Calculated properties

With DFT (LDA), we obtain for polar orthorhombic ZrO2 doped with 6.25% Al (cation-site basis) with both compensating (1.56%) and uncompensated (1.56%) vacancies on the O sites (zero external stress, random alloy modelled by one Zr30Al2O62 SQS) (remark: not checked against measurements) a mean static permittivity (at fixed strain) of 26.5, a mean optical permittivity of 5.71, a static permittivity along the long axis a (at fixed strain) of 21.5, a static permittivity along b (at fixed strain) of 27.3 and a static permittivity along the polar axis c (at fixed strain) of 30.8.
Calculations on the reaction Ta-O + NH3 → Ta-NH2 + H-O of one molecule with one Ta-O bond in amorphous Ta2O5 (at one 2.07 Å bond picked as typical, with the attacked Ta bonded to 6 O, and the leaving O to 3 Ta at angles of 106° and 106° to the bond) with transition-state theory on r²SCAN+rVV10 (remark: not checked against measurements; a learned potential made the glass; other bonds change too; may be several orders of magnitude too high; the search is unsure in glasses with a metal; rough, as the saddle's unstable mode wasn't resolved; the attacked bond doesn't fully break; a higher saddle may lie on the way; no tunnelling or back reaction) yield a log10 of the rate per bond in s⁻¹ (in equilibrium with the gas at 1 bar, 25 °C) of -25.1.
Calculations on the vacancy–hydrogen complex (v_Zr–H_i) in monoclinic ZrO2 (charge -3, C1 symmetry, local vibrational mode: the highest of 2, mainly a stretch of O-H) with DFT-r2SCAN (remark: the structure may be metastable in r2SCAN; rough, as the stretch pulls hard on its neighbours) yield an isotope shift of the harmonic wavenumber (D in place of the defect's H) of -908.4 cm-1, a harmonic H/D wavenumber ratio (D in place of the defect's H) of 1.372 and an isotope shift of the harmonic wavenumber (¹⁸O in place of ¹⁶O at an O 0.98 Å from the defect's H) of -11.4 cm-1.
Calculations on dissociative electron attachment to gas-phase WH2Cl2 yielding H⁻ and WHCl2 with PBE0-D3(BJ)//ωB97X-D3(BJ) (remark: not checked against measurements) yield a thermochemical threshold energy at 0 K of 2.23 eV.
With ωB97X-D3(BJ), we obtain for gaseous Nb(NEt2)2⁻ (triplet, anion of: bis(diethylamido)niobium) a Nb-N distance (center to ligand) of 2.014 Å and a N-Nb-N angle of 142 degrees.
With DFT-r2SCAN, we obtain for Zr-doped rocksalt GaN with Zr on 12.5% of cation sites and charge-compensating cation vacancies on 4.17% (zero external stress, random alloy modelled by one Ga40Zr6N48 SQS) (remark: the same calculation in r2SCAN+rVV10 missed its lab check) an energy relative to the wurtzite phase of 635.2 meV per formula unit.
With RPBE//r²SCAN+rVV10, we obtain for the etch step (*Si)3SiH + I(g) → (*Si)3Si• + HI(g) (I• taking H) on (111)-oriented silicon in which every top surface atom carries one H atom (A_cell = 1.15 nm²) (remark: not checked against measurements; without the halogen atom's spin-orbit coupling) an adsorption energy before reaction (negative if bound) of -0.26 eV and a reaction energy (from the separated reactants to the separated products) of 0.03 eV.
Calculations on an unsupported 12-cation-layer (101) slab cleaved from ferroelectric o-Hf0.5Zr0.5O2 (Pca21) (P along c, Hf and Zr ordered on alternate planes, F⁻ adsorption on the positive side and F-for-O substitution on the negative side, 1 of each per 37 Å²) with r²SCAN+rVV10 (remark: not checked against measurements) yield a mean cation Bader charge in cation layer 7 (counted from the polarization's positive face) of 2.67 e, a mean cation Bader charge in cation layer 8 (counted from the polarization's positive face) of 2.67 e, a mean cation Bader charge in cation layer 9 (counted from the polarization's positive face) of 2.67 e, a mean cation Bader charge in cation layer 10 (counted from the polarization's positive face) of 2.67 e, a mean cation Bader charge in cation layer 11 (counted from the polarization's positive face) of 2.67 e and a mean cation Bader charge in cation layer 12 (counted from the polarization's positive face) of 2.63 e.
Calculations on the reaction Ge2H6(g) → GeH3* + GeH3* (dissociative adsorption) at two bonded surface atoms (bare Ge and bare Ge) on otherwise H-covered Si(110) (1.25 nm² cell) with r²SCAN+rVV10 yield a Ge-Ge distance at the transition state (a bond that the reaction forms, shorter of two) of 2.69 Å, a Ge-Ge distance at the transition state (a bond that the reaction forms, longer of two) of 2.77 Å, a Ge-Ge distance at the transition state (a bond that the reaction breaks) of 2.64 Å and a lower bound on the transition state's imaginary frequency of 152 cm-1.
With ωB97M(2)//PBE0-D3(BJ), we obtain for the gas-phase reaction ZnMe(OMe) → ZnMe + OMe (remark: not checked against measurements) a bond dissociation enthalpy at 298 K of 367.3 kJ/mol.
Calculations on substitutional Si on one Al site 2.3 Å below the Al-terminated θ-CuAl2(001) surface with rev-vdW-DF2 (remark: this method missed its lab check on pure metals) yield a substitution energy (Si taken from solid Si, Al returned to solid Al) of 0.51 eV and a segregation energy (from the like site 4.7 Å deep, negative if this site is favored) of 0.01 eV.
With HSE06 (partly with r²SCAN force constants) + T-matrix and Boltzmann transport, we obtain for a bromine-on-oxygen substitution (Br_O) in MgO ([defect] = 1×10²⁰ cm⁻³, q = +1, ignoring scattering from mobile carriers) (remark: the same calculation in r2SCAN missed its lab check on dopants that give free carriers; the defect's scattering is probably a little low) a mean phonon-defect scattering rate from the force-constant change alone (2 THz) of 0.17 ns⁻¹, a mean phonon-defect scattering rate from the force-constant change alone (3 THz) of 1.2 ns⁻¹, a mean phonon-defect scattering rate from the force-constant change alone (4 THz) of 5.2 ns⁻¹, a mean phonon-defect scattering rate from the force-constant change alone (6 THz) of 83 ns⁻¹, a mean phonon-defect scattering rate from the force-constant change alone (8 THz) of 220 ns⁻¹ and a mean phonon-defect scattering rate from the force-constant change alone (12 THz) of 240 ns⁻¹.
With PW6B95-D3(BJ)//ωB97X-D3(BJ), we obtain for gas-phase ligand exchange between MoCl4 and AlH3 to form MoHCl3 and AlH2Cl (remark: not checked against measurements) a reaction enthalpy at 298 K of -53.6 kJ/mol.
Calculations on a bilayer of H-WSTe (S-W-Te from the bottom) on MoSe2 sliding from AbA BcB to AbA CaC stacking (atomic planes listed from the bottom, A/B/C for anions, layers strained to share one in-plane unit cell) with optB86b-vdW (remark: not checked against measurements) yield a lattice constant of 3.317 Å, a change in the electrostatic potential step (vacuum above minus below) of 139.7 mV and a switchable 2D polarization (half the magnitude of the change in the vertical dipole per area) of 0.618 pC/m.
Calculations on MoI4⁺ formation from gas-phase MoI5 (e⁻ + MoI5 → MoI4⁺ + I + 2e⁻) with B2GP-PLYP-D3(BJ)//ωB97X-D3(BJ) (remark: not checked against measurements) yield a thermochemical threshold energy at 0 K of 8.62 eV.
Calculations on β-Ga2O3:I (C2/m) with [I] = 1.6×10²¹ cm⁻³ (2.78% of the O sites) (periodic array of neutral dopants, site beside 3 Ga (1 of them tetrahedral), at the undoped r2SCAN lattice, no spin-orbit coupling) with DFT-r2SCAN (remark: not checked against measurements; forms that distort the whole host were lower) yield a number of free electrons per dopant of 1.
Calculations on ScIr3B (Pm-3m) (r2SCAN structure) with r²SCAN+SOC yield a ballistic conductance per area (across the (001) plane) of 0.553 ×10¹⁵ S/m², a ballistic conductance per area (across the (110) plane) of 0.520 ×10¹⁵ S/m² and a ballistic conductance per area (across the (111) plane) of 0.535 ×10¹⁵ S/m².
Calculations on gaseous Ir(acac) (name: (acetylacetonato)iridium) with ωB97X-D3(BJ) yield a Ir-O distance (center to ligand) of 1.916 Å and a O-Ir-O angle of 101 degrees.
With r²SCAN-D4/SMD//B3LYP-D4, we obtain for the aqueous reaction H2O2 + GeH3(OH) → H2O + GeH3(OOH) (undissociated molecules at 1 mol/L in pure water, no explicit solvent) (remark: checked against only a few measurements) a Gibbs energy of reaction at 25 °C of 4.8 kJ/mol.
Calculations on the gas-phase dissociative ionization e⁻ + Ge(OH)(OiPr) → Ge(OiPr)⁺ + OH + 2 e⁻ with PBE0-D3(BJ)//ωB97X-D3(BJ) (remark: not checked against measurements) yield a thermochemical threshold energy at 0 K of 10.72 eV.
With PW6B95-D3(BJ)//ωB97X-D3(BJ), we obtain for gas-phase ligand exchange between SiCl(CH3)3 and BH3 to form SiHCl(CH3)2 and BH2CH3 (remark: not checked against measurements) a reaction enthalpy at 298 K of -6.6 kJ/mol.
Calculations on the reaction Si-N + H2S → Si-SH + H-N of one molecule with one Si-N bond in Si3N4 glass (single 1.78 Å bond picked for low TS energy, attacked Si 4-fold coordinated by N, leaving N 3-fold coordinated by Si with its other bonds at 108° and 112° to this one) with r²SCAN+rVV10 (remark: a learned potential made the glass; the molecule splits at another bond first; the attacked bond doesn't fully break) yield a calculated gap of the cell at Γ (in the product) of 3.18 eV.
Calculations on Zr on Ru's site at the coherent twin boundary on (10-12) in Ru (No. 194) with DFT-r2SCAN (remark: not checked against measurements) yield a segregation energy (on the tighter site in the fault plane, negative if bound) of 0.263 eV and a segregation energy (on the lowest site near the fault, negative if bound) of -1.050 eV.
With rev-vdW-DF2//r²SCAN+rVV10, we obtain for the reaction C5H7O2* + H* → Hacac at a full inhibitor layer of acetylacetone (enol) (bound by Hacac + OH* → C5H7O2* + H2O; 2.8 per nm²) on Cu2O(100) with 5.6×10¹⁴ cm⁻² bridging OH (copper native oxide model) (in-plane cell area 1.43 nm²) (remark: r2SCAN+rVV10 missed its lab check on layers' densities and losses; the saddle may be that of another motion) an activation barrier of 1.81 eV.